Simulation summary

We ran r2SCAN on LiNb<sub>2</sub>O<sub>5</sub> in Cc, No. 9 (remark: the magnetic order is undecided) and found that its magnetic moment is 0.12 μB per atom. We ran r2SCAN on Ba<sub>3</sub>Co(CN)<sub>3</sub> in P6<sub>3</sub>/m, No. 176 and found that its magnetic moment is 0.00 μB per atom. When KPH2S4 in P21 is calculated with r2SCAN+rVV10, the magnetic moment is 0.00 μB per atom. We ran HSE06 on LiHgSeBr in Pmm2 and found that its magnetic moment is 0.00 μB per atom. When wurtzite gallium arsenide is calculated with HSE06, the magnetic moment is 0.00 μB per atom. We ran r2SCAN on Na<sub>3</sub>Mg<sub>3</sub>HgPb<sub>2</sub> in P-62m, No. 189 and found that its magnetic moment is 0.00 μB per atom. When LiGe<sub>2</sub>As<sub>3</sub> in Imm2, No. 44 is calculated with r2SCAN, the magnetic moment is 0.00 μB per atom. We ran PBE on LiBaAuSnAs in P4/nmm, No. 129 and found that its magnetic moment is 0.00 μB per atom. We ran HSE06 on CaGa2As2 in R-3m and found that its magnetic moment is 0.00 μB per atom. When Ti<sub>5</sub>N<sub>3</sub>S<sub>2</sub> in R-3m, No. 166 is calculated with r2SCAN, the magnetic moment is 0.00 μB per atom. When ThH2Br2 in P-3m1 is calculated with optB86b-vdW, the magnetic moment is 0.00 μB per atom. When calcium silicon nitride (CaSiN<sub>2</sub>) in I-42d, No. 122 is calculated with PBEsol, the magnetic moment is 0.00 μB per atom.